HSE06 on r2SCAN geometries predicts that an O atom (bonded to 2 In and 2 Ga; 3.16 Å from the defect) at an O vacancy holding two H (charge +2; as one H on metal and a hydroxyl; the missing O was bonded to 3 Ga; nearest metals Ga at 1.8 Å, Ga at 2.3 Å, Ga at 2.7 Å, Ga at 3.0 Å and Ga at 3.0 Å) in amorphous In-Ga oxide (In:Ga = 1:2) (remark: such values missed their lab check; a learned potential made the glass; the sign means little, as η is near 1) has a ¹⁷O quadrupole coupling constant (C_Q) of -2.35 MHz.
DFT (r2SCAN) gives an O atom (neighbours Ga at 1.84 Å (which has 4 O), Ga at 1.98 Å (4 O), Ga at 2.12 Å (5 O), Ga at 2.25 Å (5 O); 2.4 Å from the defect) at an O vacancy holding two H (charge 0; as two H on metals; the missing O was bonded to 3 Ga; nearest metals Ga at 1.7 Å, Ga at 1.9 Å, Ga at 2.1 Å, Zn at 2.9 Å and Ga at 3.0 Å) in amorphous gallium-zinc oxide (5:1 Ga:Zn) (remark: such values missed their lab check; a learned potential made the glass) a ¹⁷O quadrupole coupling constant (C_Q) of -3.99 MHz and a η (EFG) of 0.52.
LAK on r2SCAN geometries predicts that an O atom (bonded to 2 In and 1 Ga at 1.85 to 2.12 Å) in amorphous indium-gallium oxide (2:1 In:Ga) (pristine, quenched model 5) (remark: such values missed their lab check; a learned potential made the glass) has a ¹⁷O quadrupole coupling constant (C_Q) of 5.17 MHz.
LAK on r2SCAN geometries gives an O atom (bonded to 3 In and 1 Ga; 2.82 Å from the defect) at an O vacancy (charge +2; the missing O was bonded to 4 In; nearest metals In at 2.4 Å, In at 2.4 Å, In at 2.6 Å, In at 2.7 Å and Ga at 3.3 Å) in In-Ga-Zn oxide (amorphous, 3:2:1 metal atomic ratio) (remark: such values missed their lab check; a learned potential made the glass; includes a lasting rearrangement of the glass) a ¹⁷O quadrupole coupling constant (C_Q) of 1.69 MHz.
DFT (r2SCAN) predicts that an O atom (bonded to 1 In and 2 Ga; 2.79 Å from the defect) at interstitial H (charge -1; as H on metal; nearest metals In at 1.9 Å, In at 1.9 Å, In at 2.8 Å, Ga at 3.0 Å and Ga at 3.1 Å) in amorphous In-Ga-Zn oxide (In:Ga:Zn = 2:3:1) (remark: such values missed their lab check; a learned potential made the glass; usually not the lowest form at this charge; includes a lasting rearrangement of the glass) has a ¹⁷O quadrupole coupling constant (C_Q) of 5.53 MHz and a η (EFG) of 0.53.
LAK on r2SCAN geometries gives an O atom (bonded to 1 In and 2 Ga; 3.46 Å from the defect) at interstitial H (charge -1; as a hydroxyl; nearest metals Ga at 2.3 Å, Ga at 2.7 Å, Ga at 2.7 Å, Ga at 2.7 Å and In at 2.8 Å) in amorphous indium-gallium oxide (1:5 In:Ga) (remark: such values missed their lab check; a learned potential made the glass; metals trap two of the electrons, and in HSE06 such forms are almost never as stable as charge +1; includes a lasting rearrangement of the glass) a ¹⁷O quadrupole coupling constant (C_Q) of 5.74 MHz.